DFT results

Calculations on interstitial C at the Σ7 (321)[-111] symmetric tilt grain boundary in CsCl-type RuAl (1.0 solute atoms per nm²) with RPBE (remark: not checked against measurements) yield a segregation energy from the same sort of site in bulk RuAl (negative if bound) at the most stable site of -1.15 eV. Calculations on B at the Σ9 (221)[1-10] symmetric tilt grain boundary in fcc Ir (interstitial, 1.13 solute atoms per nm²) with PBEsol + Landauer transport (remark: the same calculation in r2SCAN missed its lab check on pure metals' clean boundaries; may not be converged) yield an increase in resistance-area product over the clean boundary of 0.020 fΩ m², a Sharvin-corrected specific resistance of 0.630 fΩ m², a mean electron reflectivity of 55.5 % and a conductance per area from the Landauer formula of 0.8799 ×10¹⁵ S/m². With r2SCAN-D4//ωB97X-D3(BJ), we obtain for SnI⁺ formation from gas-phase SnI2 (e⁻ + SnI2 → SnI⁺ + I + 2e⁻) (remark: not checked against measurements) a thermochemical threshold E_th(0 K) of 9.73 eV. With PBEsol on r2SCAN geometries, we obtain for Ag on N's site in Ti2N (space group P42/mnm) (rich limits set by the pure elements or spontaneous vacancies, ignoring other compounds) (remark: not checked against measurements) an Ag impurity formation energy in the Ti-rich limit, referenced to bulk Ag of 4.79 eV and an Ag impurity formation energy in the N-rich limit, referenced to bulk Ag of 9.21 eV. Calculations on an In atom (bonded to 6 O; to 5 O without the defect; 3.35 Å from the defect) at an O vacancy (charge +2; the missing O was bonded to 2 In and 1 Zn; nearest metals Zn at 2.1 Å, In at 2.4 Å, In at 2.4 Å, Zn at 3.0 Å and In at 3.3 Å) in amorphous oxide with a metal composition of In:Ga:Zn = 5:1:6 with LAK on r2SCAN geometries (remark: such values missed their lab check, which had only other elements; a learned potential made the glass; includes a lasting rearrangement of the glass) yield a ¹¹⁵In C_Q of 61 MHz. Experiment gives TiBe12 (I4/mmm) a = 7.35 Å (Mn12Th type). With r²SCAN, we obtain for tetragonal titanium dodecaberyllide a unit cell dimension a of 7.325 angstrom and a unit cell dimension c of 4.147 angstrom. With RPBE//r2SCAN+rVV10, we obtain for a full inhibitor layer of ethanol (bound by EtOH → C2H5O* + ½ H2) on bare molybdenum(110) (1.54 nm² cell, 5.9 molecules per nm²) (remark: r2SCAN+rVV10 missed its lab check on layers' densities and losses) an average energy change of the reaction per molecule of -0.47 eV and a ΔE_rxn for re-adsorbing the most weakly bound molecule of 0.50 eV. With transition-state theory on optB88-vdW//r2SCAN+rVV10, we obtain for the reaction O-H* + HfCl4 → O-HfCl3* + HCl at a full inhibitor layer of (3-aminopropyl)triethoxysilane (bound by APTES + H* → SiC7H18NO2* + C2H6O; 1.4 per nm²), less one molecule per cell, on amorphous SiO2 with 4.1 OH per nm² (1.45 nm² cell, gas at 10 Pa) (remark: not checked against measurements; one patch of a glass that a learned potential made; the slab has a lower form; with estimated vibrations) a log10(r_net / s⁻¹) per site at 150 °C, competing reactions neglected of 3.8, a log10(r_net / s⁻¹) per site at 250 °C, competing reactions neglected of 4.1 and a log10(r_net / s⁻¹) per site at 350 °C, competing reactions neglected of 4.1. Calculations on Pca2₁ Hf0.5Zr0.5O2 with 3.12% Ba on cation sites, compensated by vacancies on 1.56% of O sites ((001) film at +1% biaxial strain, one quasi-random Zr16Hf15BaO63 cell, single domain, axis 1 the long one and 3 along the polarization as counted from fluorite) with PBEsol (remark: not checked against measurements) yield an elastic constant C11 of 309 GPa, an elastic constant C22 of 343 GPa, an elastic constant C33 of 339 GPa, an elastic constant C23 of 109 GPa, an elastic constant C13 of 93 GPa and an elastic constant C12 of 109 GPa. With LAK on r2SCAN geometries, we obtain for 3C-SiC (F-43m) with Bi on 6.25% of the Si sites (3.0×10²¹ cm⁻³) (periodic array of neutral dopants, at the undoped r2SCAN lattice, no spin-orbit coupling) (remark: the same calculation in HSE06 missed its lab check) an E_F − E_V of 2.979 eV, a m*_e,opt of 0.427 m₀ and a bare plasma frequency ω_p of 3.12 eV. With rev-vdW-DF2 on r2SCAN+rVV10 geometries, we obtain for the reaction Si-Si + HCl → Si-Cl + H-Si of one molecule with one Si-Si bond in hydrogenated amorphous silicon carbide (SiC:H) with 42% H (modelled as Si40C44H60) (at one 2.39 Å bond picked as typical, with the attacked Si bonded to 1 H, 2 C and 1 Si, and the leaving Si to 2 C and 2 Si at angles of 95°, 115° and 130° to the bond) (remark: the same calculation in r2SCAN+rVV10 missed its lab check on reaction energies; the glass is a bond-switching model) a reaction energy ΔE referenced to the isolated molecule and the bare glass, negative if favorable of 0.33 eV. With LAK with a full core hole on r2SCAN geometries, we obtain for an O atom (neighbours Ga at 1.85 Å (which has 4 O), Zn at 1.93 Å (4 O), Zn at 1.99 Å (4 O), Zn at 2.13 Å (4 O)) in amorphous oxide with a metal composition of In:Ga:Zn = 1:3:6 (defect-free, quenched sample 4, 1 eV broadening, energy scale calibrated to ZnO's measured peak) (remark: such values missed their lab check; a learned potential made the glass) an onset energy of the oxygen K-edge NEXAFS spectrum at the 0.25 Mb level of 532.79 eV, a centre of gravity of the oxygen K-edge X-ray absorption spectrum over 528–548 eV of 538.50 eV, a 1st peak energy in O K-XANES (of 2 peaks) of 535.2 eV and an O K-edge XAS peak position (peak 2 of 2) of 537.3 eV. With DD-r2SCAN, we obtain for Os on Ga's site in InGaZnO4 (space group P2/m) (with its cations ordered, in its lowest form at each charge) (remark: not checked against measurements) a (+2/+3) triple donor level above the valence band of 1.47 eV, a pressure coefficient of the energy separation from the VBM up to the (+3/+2) level of -33 meV/GPa and a pressure coefficient of the (+3/+2) transition level relative to the conduction band, as depth below the CBM of 56 meV/GPa. Calculations on antimony replacing zirconium (Sb_Zr) in monoclinic zirconium(IV) oxide (space group P21/c) (charge 0, spin 1/2, about C1 symmetry, nucleus: Zr with 7 O at 2.05 to 2.28 Å, 3.89 Å from the atom with the most spin) with DD-PBE0 on HSE06 geometries (remark: this charge is never the stable one; the isotropic part lacks core polarization) yield a ⁹¹Zr dipolar hyperfine term T (A∥ = a_iso + 2T) of -1.42 MHz. With ωB97M(2)//PBE0-D3(BJ), we obtain for the gas-phase reaction W(OMe)5 → WH(OMe)4 + HCHO (remark: not checked against measurements) a ΔH(298 K) of reaction of 198.2 kJ mol⁻¹. With HSE06 on r2SCAN geometries, we obtain for the (10-10) IDB* in beryllium monoxide (BeO) (space group P63mc) (under 2% tensile biaxial strain in the plane, repeated every 30 Å) (remark: not checked against measurements; a shift away from the gap comes only from the repetition) a calculated BGN of -0.003 eV, a valence band edge shift with respect to the perfect crystal of -0.004 eV and a conduction band minimum relative to that of the pristine bulk of -0.001 eV.